Computed values

When a sheet of TiSn2Se6 is calculated with HSE06 (remark: doubtful: the result may owe much to the strain of another method's geometry), the conduction band minimum below the vacuum level is 5.67 eV.
When Ba2LaCu3O7 (La-123) [Pmmm, No. 47] is calculated with PBEsol, the enthalpy of formation is -1.92 eV atom⁻¹.
When C3K2La2O12Si [Pm, No. 6] (+1.5% biaxial strain in the (001) plane) is calculated with PBEsol, the atomic volume is 14.0 Å3/atom.
When GeIn2O7Si [Cm, No. 8] is calculated with PBEsol (remark: doubtful), the hole eff. mass (directional harmonic avg.) is 2.240 m0.
We ran MACE-MPA-0 (machine-learned potential) on Nb2O9Pb3Zr [P4mm, No. 99] (+0.8% uniaxial strain along [001]) and found that its atomic volume is 14.5 Å3/atom.
We ran PBEsol on CrMnTe2 [R3m, No. 160] and found that its net spin moment is 2.25 Bohr magnetons per atom.
We ran vdW-DF-cx on a sheet of FIPb (+1.5% biaxial strain in its plane) and found that its lowest zone-centre optic mode frequency (negative when imaginary) is 43.68 1/cm.
We ran r2SCAN on CdHfO3 (cadmium hafnate) [Pm-3m, No. 221] (remark: doubtful) and found that its mean NN distance is 2.197 Å and its mean distance between the hafnium site and the 6 closest atoms is 2.029 Å.
When As3Sb [Pm, No. 6] is calculated with LDA, the atomic volume is 22.9 Å3/atom.
When SnP (tin monophosphide) [P-3m1, No. 164] is calculated with LDA, the near-Fermi-level density of states (DOS, window half-width ≈ 0.2 eV) is 0.220 states/eV per atom and the avg. Fermi velocity v_F is 4.970 10⁵ m/s.
We ran PBE on Al2O6ScY [P4/mmm, No. 123] and found that its atomic volume is 10.0 Å3/atom.
We ran PBEsol on Se2SnTeZn2 [Imm2, No. 44] and found that its near-Fermi-level density of states (DOS, window half-width ≈ 0.2 eV) is 0.271 states/eV per atom.